Computed values

HSE12s gives Zn substituting for Ag in AgInGa2 (space group P4/mmm) (1 in 8) a density of states within about 0.4 eV of the Fermi energy of 0.328 states/eV per atom.
HSE06 hybrid DFT predicts that LaYRu2Si2 (lanthanum yttrium ruthenium silicide) (space group P4mm) has a density of states within about 0.4 eV of the Fermi energy of 0.480 states/eV per atom, a Voigt–Reuss–Hill shear modulus of 55.68 GPa, an E_Hill of 137.9 GPa, an elastic modulus C11 of 222.6 GPa, an elastic modulus C12 of 69.34 GPa and an elastic modulus C13 of 52.87 GPa.
vdW-DF-C09 predicts that intermetallic In3Au3PdSn2 (space group P3m1) has a density of states within about 0.4 eV of the Fermi energy of 0.356 states/eV per atom.
SOGGA predicts that Au_Pt in intermetallic Mn2PtNi5 (space group Pbam) (1 in 4) has a density of states within about 0.4 eV of the Fermi energy of 1.105 states/eV per atom, a degree of spin polarisation around E_F of 8.03 %, a total magnetization of the cell of 38.46 μB and a largest atomic spin magnetic moment of 3.343 μB.
GGA-PBEsol gives Sn_As (site 4 of 4) in In6AlP3As4 (space group Cm) (1 in 12) a density of states within about 0.4 eV of the Fermi energy of 0.434 states/eV per atom.
r2SCAN meta-GGA predicts that intermetallic Mg4Ag3Ga (space group P4/mmm) has a density of states within about 0.4 eV of the Fermi energy of 0.283 states/eV per atom.
GGA-PBEsol gives W substituting for Ta (site 2 of 2) in Ti3Ta2NbRu6 (space group P4mm) (1 in 4) a density of states within about 0.4 eV of the Fermi energy of 0.802 states/eV per atom.
GGA-PBEsol gives Va_Zr⁰ (site 3 of 8) in Zr7As4 (zirconium arsenide) (space group P-1) (44-atom cell) a density of states within about 0.4 eV of the Fermi energy of 0.705 states/eV per atom.